Calculated properties

| formula | space group | functional | result |
|---|---|---|---|
| Rh3 Sr1 | #166 | r2SCAN | plasma frequency ω$_{p}$ 3.07 eV; Fermi velocity v$_{F}$ (rms) 2.58 ×10⁵ m/s; resistivity–mean free path product (ρλ) 15.2 ×10⁻¹⁶ Ω m²; smallest principal plasma frequency 1.91 eV; plasma frequency along the direction where it is highest 3.51 eV; ρλ product along the best axis 12.1 ×10⁻¹⁶ Ω m² |
| Bi1 In4 Sn1 | #59 | r2SCAN | plasma frequency ω$_{p}$ 6.32 eV; Fermi velocity v$_{F}$ (rms) 9.81 ×10⁵ m/s; resistivity–mean free path product (ρλ) 12.9 ×10⁻¹⁶ Ω m²; smallest principal plasma frequency 6.06 eV; plasma frequency along the direction where it is highest 6.62 eV; ρλ product along the best axis 12.3 ×10⁻¹⁶ Ω m² |
| Ag6 Sr2 Zn3 | #167 | r2SCAN | plasma frequency ω$_{p}$ 4.82 eV; Fermi velocity v$_{F}$ (rms) 6.89 ×10⁵ m/s; resistivity–mean free path product (ρλ) 15.4 ×10⁻¹⁶ Ω m²; smallest principal plasma frequency 4.77 eV; plasma frequency along the direction where it is highest 4.92 eV; ρλ product along the best axis 14.8 ×10⁻¹⁶ Ω m² |
| Ag2 Cu1 La3 | #123 | r2SCAN | plasma frequency ω$_{p}$ 4.58 eV; Fermi velocity v$_{F}$ (rms) 5.39 ×10⁵ m/s; resistivity–mean free path product (ρλ) 13.2 ×10⁻¹⁶ Ω m²; smallest principal plasma frequency 3.85 eV; plasma frequency along the direction where it is highest 4.91 eV; ρλ product along the best axis 11.7 ×10⁻¹⁶ Ω m² |
| Ga1 In1 Sn3 | #11 | r2SCAN | plasma frequency ω$_{p}$ 5.85 eV; Fermi velocity v$_{F}$ (rms) 8.93 ×10⁵ m/s; resistivity–mean free path product (ρλ) 13.6 ×10⁻¹⁶ Ω m²; smallest principal plasma frequency 5.15 eV; plasma frequency along the direction where it is highest 6.44 eV; ρλ product along the best axis 11.5 ×10⁻¹⁶ Ω m² |
| P1 Si1 V1 | #12 | r2SCAN | plasma frequency ω$_{p}$ 2.39 eV; Fermi velocity v$_{F}$ (rms) 3.79 ×10⁵ m/s; resistivity–mean free path product (ρλ) 37.2 ×10⁻¹⁶ Ω m²; smallest principal plasma frequency 2.20 eV; plasma frequency along the direction where it is highest 2.61 eV; ρλ product along the best axis 33.4 ×10⁻¹⁶ Ω m² |
| Sc2Rh2In3 | C2/m | r2SCAN | plasma frequency ω$_{p}$ 3.77 eV; Fermi velocity v$_{F}$ (rms) 4.79 ×10⁵ m/s; resistivity–mean free path product (ρλ) 17.9 ×10⁻¹⁶ Ω m²; smallest principal plasma frequency 3.18 eV; plasma frequency along the direction where it is highest 4.06 eV; ρλ product along the best axis 15.0 ×10⁻¹⁶ Ω m² |
| As1 Nb3 Se3 | #176 | r2SCAN | plasma frequency ω$_{p}$ 1.81 eV; Fermi velocity v$_{F}$ (rms) 2.24 ×10⁵ m/s; resistivity–mean free path product (ρλ) 36.3 ×10⁻¹⁶ Ω m²; smallest principal plasma frequency 1.37 eV; plasma frequency along the direction where it is highest 2.47 eV; ρλ product along the best axis 20.4 ×10⁻¹⁶ Ω m² |
| Au3 Ge1 La1 | #8 | r2SCAN | plasma frequency ω$_{p}$ 4.43 eV; Fermi velocity v$_{F}$ (rms) 6.27 ×10⁵ m/s; resistivity–mean free path product (ρλ) 17.2 ×10⁻¹⁶ Ω m²; smallest principal plasma frequency 4.26 eV; plasma frequency along the direction where it is highest 4.69 eV; ρλ product along the best axis 16.4 ×10⁻¹⁶ Ω m² |
| Mg2Pd4AuBi | R-3m | r2SCAN | plasma frequency ω$_{p}$ 4.88 eV; Fermi velocity v$_{F}$ (rms) 6.65 ×10⁵ m/s; resistivity–mean free path product (ρλ) 14.3 ×10⁻¹⁶ Ω m²; smallest principal plasma frequency 3.85 eV; plasma frequency along the direction where it is highest 5.33 eV; ρλ product along the best axis 12.3 ×10⁻¹⁶ Ω m² |
| CsCl-type HfOs | - | r2SCAN | plasma frequency ω$_{p}$ 4.03 eV; Fermi velocity v$_{F}$ (rms) 9.11 ×10⁵ m/s; resistivity–mean free path product (ρλ) 27.8 ×10⁻¹⁶ Ω m² |
| Ir1 La4 Te3 | #13 | r2SCAN+rVV10 | plasma frequency ω$_{p}$ 1.18 eV; Fermi velocity v$_{F}$ (rms) 1.76 ×10⁵ m/s; resistivity–mean free path product (ρλ) 67.7 ×10⁻¹⁶ Ω m²; smallest principal plasma frequency 1.03 eV; plasma frequency along the direction where it is highest 1.26 eV; ρλ product along the best axis 58.9 ×10⁻¹⁶ Ω m² |
| Cr2 Ge3 Ti3 | #193 | r2SCAN | plasma frequency ω$_{p}$ 1.68 eV; Fermi velocity v$_{F}$ (rms) 1.27 ×10⁵ m/s; resistivity–mean free path product (ρλ) 25.2 ×10⁻¹⁶ Ω m²; smallest principal plasma frequency 1.34 eV; plasma frequency along the direction where it is highest 2.22 eV; ρλ product along the best axis 15.8 ×10⁻¹⁶ Ω m² |
| Sc1 Zn6 Zr1 | #38 | r2SCAN | plasma frequency ω$_{p}$ 3.97 eV; Fermi velocity v$_{F}$ (rms) 5.33 ×10⁵ m/s; resistivity–mean free path product (ρλ) 18.4 ×10⁻¹⁶ Ω m²; smallest principal plasma frequency 3.87 eV; plasma frequency along the direction where it is highest 4.13 eV; ρλ product along the best axis 15.1 ×10⁻¹⁶ Ω m² |
| Ge1 La2 Ni4 P3 | #99 | r2SCAN | plasma frequency ω$_{p}$ 4.01 eV; Fermi velocity v$_{F}$ (rms) 4.62 ×10⁵ m/s; resistivity–mean free path product (ρλ) 14.5 ×10⁻¹⁶ Ω m²; smallest principal plasma frequency 3.91 eV; plasma frequency along the direction where it is highest 4.21 eV; ρλ product along the best axis 13.6 ×10⁻¹⁶ Ω m² |
| As1 C2 Se3 Y6 | #12 | r2SCAN | plasma frequency ω$_{p}$ 2.98 eV; Fermi velocity v$_{F}$ (rms) 6.45 ×10⁵ m/s; resistivity–mean free path product (ρλ) 36.6 ×10⁻¹⁶ Ω m²; smallest principal plasma frequency 2.48 eV; plasma frequency along the direction where it is highest 3.37 eV; ρλ product along the best axis 29.3 ×10⁻¹⁶ Ω m² |
| Si1 Ta3 | #82 | r2SCAN | plasma frequency ω$_{p}$ 1.78 eV; Fermi velocity v$_{F}$ (rms) 2.05 ×10⁵ m/s; resistivity–mean free path product (ρλ) 33.8 ×10⁻¹⁶ Ω m²; smallest principal plasma frequency 1.51 eV; plasma frequency along the direction where it is highest 1.90 eV; ρλ product along the best axis 30.1 ×10⁻¹⁶ Ω m² |
| Ba3InAlSn2 | Imm2 | r2SCAN | plasma frequency ω$_{p}$ 1.98 eV; Fermi velocity v$_{F}$ (rms) 3.87 ×10⁵ m/s; resistivity–mean free path product (ρλ) 51.0 ×10⁻¹⁶ Ω m²; smallest principal plasma frequency 0.66 eV; plasma frequency along the direction where it is highest 2.63 eV; ρλ product along the best axis 29.5 ×10⁻¹⁶ Ω m² |
| Co1 Si1 | #12 | r2SCAN | plasma frequency ω$_{p}$ 2.15 eV; Fermi velocity v$_{F}$ (rms) 2.20 ×10⁵ m/s; resistivity–mean free path product (ρλ) 33.1 ×10⁻¹⁶ Ω m²; smallest principal plasma frequency 1.58 eV; plasma frequency along the direction where it is highest 2.81 eV; ρλ product along the best axis 22.5 ×10⁻¹⁶ Ω m² |
| Pt1 Ti6 Zn5 | #65 | r2SCAN | plasma frequency ω$_{p}$ 3.72 eV; Fermi velocity v$_{F}$ (rms) 3.84 ×10⁵ m/s; resistivity–mean free path product (ρλ) 14.6 ×10⁻¹⁶ Ω m²; smallest principal plasma frequency 3.18 eV; plasma frequency along the direction where it is highest 4.47 eV; ρλ product along the best axis 9.40 ×10⁻¹⁶ Ω m² |
| B4 Ir5 Sr2 | #69 | r2SCAN | plasma frequency ω$_{p}$ 3.39 eV; Fermi velocity v$_{F}$ (rms) 3.95 ×10⁵ m/s; resistivity–mean free path product (ρλ) 20.6 ×10⁻¹⁶ Ω m²; smallest principal plasma frequency 3.10 eV; plasma frequency along the direction where it is highest 3.55 eV; ρλ product along the best axis 19.6 ×10⁻¹⁶ Ω m² |
| Ga5 Pt2 Sc4 | #10 | r2SCAN | plasma frequency ω$_{p}$ 3.92 eV; Fermi velocity v$_{F}$ (rms) 4.68 ×10⁵ m/s; resistivity–mean free path product (ρλ) 16.2 ×10⁻¹⁶ Ω m²; smallest principal plasma frequency 2.71 eV; plasma frequency along the direction where it is highest 5.21 eV; ρλ product along the best axis 9.91 ×10⁻¹⁶ Ω m² |
| Te1 Ti2 Zr1 | #63 | r2SCAN | plasma frequency ω$_{p}$ 2.06 eV; Fermi velocity v$_{F}$ (rms) 2.17 ×10⁵ m/s; resistivity–mean free path product (ρλ) 27.4 ×10⁻¹⁶ Ω m²; smallest principal plasma frequency 1.89 eV; plasma frequency along the direction where it is highest 2.16 eV; ρλ product along the best axis 24.9 ×10⁻¹⁶ Ω m² |
| La2 P2 Rh5 | #123 | r2SCAN | plasma frequency ω$_{p}$ 3.31 eV; Fermi velocity v$_{F}$ (rms) 5.51 ×10⁵ m/s; resistivity–mean free path product (ρλ) 26.7 ×10⁻¹⁶ Ω m²; smallest principal plasma frequency 3.28 eV; plasma frequency along the direction where it is highest 3.38 eV; ρλ product along the best axis 26.0 ×10⁻¹⁶ Ω m² |
| Co1 Cu1 Ga2 Rh4 | #123 | r2SCAN | plasma frequency ω$_{p}$ 4.47 eV; Fermi velocity v$_{F}$ (rms) 4.74 ×10⁵ m/s; resistivity–mean free path product (ρλ) 14.3 ×10⁻¹⁶ Ω m²; smallest principal plasma frequency 4.17 eV; plasma frequency along the direction where it is highest 4.61 eV; ρλ product along the best axis 13.0 ×10⁻¹⁶ Ω m² |
| Ga5 Mg1 Ni2 | #71 | r2SCAN | plasma frequency ω$_{p}$ 5.52 eV; Fermi velocity v$_{F}$ (rms) 7.38 ×10⁵ m/s; resistivity–mean free path product (ρλ) 12.5 ×10⁻¹⁶ Ω m²; smallest principal plasma frequency 5.20 eV; plasma frequency along the direction where it is highest 6.01 eV; ρλ product along the best axis 10.5 ×10⁻¹⁶ Ω m² |
| Co1 Ge4 Y2 | #38 | r2SCAN | plasma frequency ω$_{p}$ 3.69 eV; Fermi velocity v$_{F}$ (rms) 4.77 ×10⁵ m/s; resistivity–mean free path product (ρλ) 17.9 ×10⁻¹⁶ Ω m²; smallest principal plasma frequency 2.37 eV; plasma frequency along the direction where it is highest 4.48 eV; ρλ product along the best axis 12.4 ×10⁻¹⁶ Ω m² |
| Ta6RhPt5 | Immm | r2SCAN | plasma frequency ω$_{p}$ 5.98 eV; Fermi velocity v$_{F}$ (rms) 6.38 ×10⁵ m/s; resistivity–mean free path product (ρλ) 9.53 ×10⁻¹⁶ Ω m²; smallest principal plasma frequency 5.76 eV; plasma frequency along the direction where it is highest 6.13 eV; ρλ product along the best axis 9.06 ×10⁻¹⁶ Ω m² |
| Mg4 Sc1 Y1 | #71 | r2SCAN | plasma frequency ω$_{p}$ 2.95 eV; Fermi velocity v$_{F}$ (rms) 3.26 ×10⁵ m/s; resistivity–mean free path product (ρλ) 21.1 ×10⁻¹⁶ Ω m²; smallest principal plasma frequency 2.57 eV; plasma frequency along the direction where it is highest 3.41 eV; ρλ product along the best axis 16.8 ×10⁻¹⁶ Ω m² |
| Ta2VRu | P4/mmm | r2SCAN | plasma frequency ω$_{p}$ 5.04 eV; Fermi velocity v$_{F}$ (rms) 5.99 ×10⁵ m/s; resistivity–mean free path product (ρλ) 12.1 ×10⁻¹⁶ Ω m²; smallest principal plasma frequency 4.32 eV; plasma frequency along the direction where it is highest 5.37 eV; ρλ product along the best axis 10.6 ×10⁻¹⁶ Ω m² |
| La2AgAl6Si4 | R-3m | r2SCAN | plasma frequency ω$_{p}$ 3.77 eV; Fermi velocity v$_{F}$ (rms) 6.60 ×10⁵ m/s; resistivity–mean free path product (ρλ) 23.7 ×10⁻¹⁶ Ω m²; smallest principal plasma frequency 1.63 eV; plasma frequency along the direction where it is highest 4.48 eV; ρλ product along the best axis 17.0 ×10⁻¹⁶ Ω m² |
| HfIrCuIn | F-43m | r2SCAN | plasma frequency ω$_{p}$ 4.68 eV; Fermi velocity v$_{F}$ (rms) 5.08 ×10⁵ m/s; resistivity–mean free path product (ρλ) 11.7 ×10⁻¹⁶ Ω m² |